Calculated properties

crystal; symmetry; system; theory; remark; result
the reaction Al(CH3)F2* → Al(CH3)F* + F* on Rh(211); -; -; optB88-vdW//rev-vdW-DF2; the same calculation in rev-vdW-DF2 missed its lab check; "reaction barrier measured from the adsorbed reactant 0.97 eV; transition-state energy referenced to the vapor-phase reactant -0.89 eV"
am-InGaZnO₄; -; "O atom (bonded to 2 Ga and 1 Zn; 3.17 Å from the defect) at interstitial H (charge -1; as a hydroxyl; nearest metals Zn at 2.4 Å, Ga at 2.5 Å, Ga at 2.7 Å, Zn at 2.9 Å and Zn at 2.9 Å)"; LAK on r2SCAN geometries; "such values missed their lab check; a learned potential made the glass; it may ionize in a larger cell; metals trap two of the electrons, and in HSE06 such forms are almost never as stable as charge +1"; NQCC C_Q for ¹⁷O -3.89 MHz
Rh adatom on a free-standing 1T-PtS₂ monolayer containing a single top-layer S vacancy; -; -; RPBE on r2SCAN+rVV10 geometries; the same calculation in r2SCAN+rVV10 missed its lab check; "binding energy at the most stable site, relative to the free atom (positive = bound) 3.69 eV; transition-state energy for penetration relative to the free atom -1.22 eV; ΔE_min (ref. adatom on pristine sheet) -1.20 eV; ΔE_TS for passing through the sheet (ref. adatom on pristine sheet) 1.27 eV"
Al vacancy on Al/Ni-terminated D513 Ni2Al3(01-11); -; ideal surface with the energetically preferred termination; r2SCAN + transition-state theory with r2SCAN vibrations; "this method missed its lab check on pure metals' adatoms; its lowest form is Ni vacancy plus Ni on Al's site; a lower form of the defect may exist; this ideal face wouldn't be stable in equilibrium"; "log10 of the defect diffusivity perpendicular to [100] in cm²/s at 300 °C -14.9; log10(δD_s / cm³ s⁻¹) at 100 °C across [100], stoichiometric crystal -50.2; log10(δD_s / cm³ s⁻¹) at 300 °C across [100], stoichiometric crystal -35.6; log10(δD_s / cm³ s⁻¹) at 400 °C across [100], stoichiometric crystal -31.6"
monoclinic HfO2; P21/c; interstitial N, net spin 0 μB at charge +3 and 1 μB at charge +2; DFT-r2SCAN; "a lower electronic state was found; such values missed their lab check"; "lattice relaxation energy in charge state +3, starting from the relaxed structure of charge state +2 0.97 eV; HR factor, q = +3, starting at the q = +2 geometry 23; 1D effective phonon energy ħΩ, charge +3, +3/+2 CCD 34 meV; lattice relaxation energy in charge state +2, starting from the relaxed structure of charge state +3 1.21 eV; HR factor, q = +2, starting at the q = +3 geometry 30; 1D effective phonon energy ħΩ, charge +2, +3/+2 CCD 35 meV"
Mo((CH3)3CN)2(N(CH3)2)2 adsorbed on Mo(110) precovered with 4.6 NH per nm²; -; 1.75 nm² surface supercell; r2SCAN+rVV10//rev-vdW-DF2; the same calculation in rev-vdW-DF2 missed its lab check on clean surfaces; "adsorption energy (negative values indicate binding) -3.97 eV; ΔΔE_ads vs. clean surface (positive = weaker binding) 1.30 eV"
one H2O molecule on free-standing monolayer 1H-MoS2 with two S vacancies, one in each face and as close as they can be; -; dissociated and chemisorbed; r2SCAN+rVV10; one such state, which may not be the lowest; "COM–sheet midplane separation 1.17 angstrom; in-plane distance from the molecule's centre of mass to the defect centre 0.00 angstrom; Bader charge of the molecule's atoms together -0.96 e; shortest contact distance d_min from O in the molecule to Mo in the sheet 2.16 angstrom; shortest contact distance d_min from H in the molecule to Mo in the sheet 2.02 angstrom; longest O-H distance between the molecule's formerly bonded atoms 2.196 Å"
Cu2O(100) with 5.6 bridging OH per nm² (a model of copper's native oxide); -; reaction O-H* + WF6 → O-WF5* + HF, 1.43 nm² cell; r2SCAN+rVV10; this method missed its lab check on barriers; "ΔE‡ (from the adsorbed state) 0.63 eV; E_TS relative to the separated reactants -0.20 eV"